## Zn₆SnO₈ [Fm-3m, no. 225]
rigid-ion Morse (force field) results
G_Hill: 81.32 GPa
aggregate Young's modulus Y (VRH): 205.2 GPa
elastic stiffness c11: 219.5 GPa
elastic stiffness c12: 105.8 GPa
elastic stiffness c44: 103.4 GPa
Poisson's ratio ν_H in the Hill approximation: 0.262

## SrTi2C2 [I4/mmm]
SCAN results
remark: doubtful: it includes the strain energy of another functional's geometry
ΔH_f: -0.32 eV per atom